Task: estimate the HISS result for the (11-20) trigonal Co2PtNiCu4 surface [P3m1] (film 5.1 angstroms in thickness).
Answer: average DOS within approximately ±0.2 eV of the Fermi level 0.263 states/eV per atom, spin polarization ratio near the Fermi energy -8.90 % and maximum local spin moment 1.980 μB

Q: What does EV93 give for the (001) orthorhombic Zr2CuSi4 surface [Cmcm] (film 9.2 angstroms in thickness)?
A: The average DOS within approximately ±0.2 eV of the Fermi level is 0.464 states/eV per atom.

Q: What does r2SCAN+D3(BJ) give for monoclinic Ba2Mg6In [C2/m] (remark: doubtful)?
A: The average DOS within approximately ±0.2 eV of the Fermi level is 0.530 states/eV per atom.

Task: estimate the WC result for the (0001) rhombohedral Ti3W4 surface [R-3m] (film 19.0 angstroms in thickness).
Answer: average DOS within approximately ±0.2 eV of the Fermi level 0.940 states/eV per atom

Q: What does GGA-PBEsol give for the (311) cubic Au3Cu surface [Pm-3m] (film 7.2 angstroms in thickness)?
A: The average DOS within approximately ±0.2 eV of the Fermi level is 0.278 states/eV per atom.

Task: estimate the r2SCAN+SOC result for the (0001) surface of VMo4 [R-3m] (8.9 Å film).
Answer: average DOS within approximately ±0.2 eV of the Fermi level 0.910 states/eV per atom

Task: estimate the GGA-PBEsol result for the (11-20) trigonal Ag2AuIn surface [P3m1] (film 6.0 angstroms in thickness) (remark: doubtful).
Answer: average DOS within approximately ±0.2 eV of the Fermi level 0.344 states/eV per atom

Q: What does r2SCAN meta-GGA give for the (100) tetragonal CaAu4Cd2 surface [I4/mmm] (film 7.1 angstroms in thickness) (remark: doubtful)?
A: The average DOS within approximately ±0.2 eV of the Fermi level is 0.345 states/eV per atom.

Q: What does r2SCAN meta-GGA give for the (100) monoclinic Nb4Pt surface [C2/m] (film 6.6 angstroms in thickness)?
A: The average DOS within approximately ±0.2 eV of the Fermi level is 1.401 states/eV per atom.

Q: What does HSE06 hybrid DFT give for the (110) tetragonal Y3ScIr4 surface [P4/mmm] (film 4.6 angstroms in thickness) (remark: doubtful)?
A: The average DOS within approximately ±0.2 eV of the Fermi level is 0.363 states/eV per atom.

Task: estimate the mBEEF result for the (010) orthorhombic ZrTaC2 surface [Pmmn] (film 9.1 angstroms in thickness).
Answer: average DOS within approximately ±0.2 eV of the Fermi level 0.192 states/eV per atom

Q: What does GAM give for the (11-20) trigonal PtAu2 surface [P-3m1] (film 7.1 angstroms in thickness)?
A: The average DOS within approximately ±0.2 eV of the Fermi level is 0.539 states/eV per atom.